First-principles data

When the reaction O-[C3H9Si]* + Hf(MeCp)2Me2 → O-Hf(MeCp)2Me* + [C3H9Si]Me (Hf(MeCp)2Me2 = dimethylbis(methylcyclopentadienyl)hafnium) at a full inhibitor layer of (dimethylamino)trimethylsilane (bound by SiMe3(NMe2) + H* → SiC3H9* + C2H7N; 2.5 per nm²), less one molecule per cell, on amorphous HfO2 with 6.7 OH per nm² (1.19 nm² cell, gas at 10 Pa) is calculated with transition-state theory on HSE06-D3(BJ)//r2SCAN+rVV10 (remark: not checked against measurements; a higher saddle may lie on the way; an unconfirmed saddle; one patch of a glass that a learned potential made; with estimated vibrations), the log10 of the net turnover frequency in s⁻¹ at 150 °C, neglecting competing reactions is -30.7, the log10 of the net turnover frequency in s⁻¹ at 250 °C, neglecting competing reactions is -25.2 and the log10 of the net turnover frequency in s⁻¹ at 350 °C, neglecting competing reactions is -21.6.

When the gas-phase ligand-exchange reaction SiCl(CH3)3 + AlH3 → SiH(CH3)3 + AlH2Cl is calculated with transition-state theory with Eckart tunneling on ωB97M-V//ωB97X-D3(BJ) (remark: not checked against measurements), the log10 of the bimolecular rate constant in cm³/(molecule·s) at 100 °C (high-pressure limit) is -15.7, the log10 of the bimolecular rate constant in cm³/(molecule·s) at 200 °C (high-pressure limit) is -15.3, the log10 of the bimolecular rate constant in cm³/(molecule·s) at 300 °C (high-pressure limit) is -15.0 and the log10 of the bimolecular rate constant in cm³/(molecule·s) at 400 °C (high-pressure limit) is -14.8.